Simulation summary

When CsRbTe (P4/nmm) is calculated with r²SCAN, the heat of formation is -1.23 eV per atom.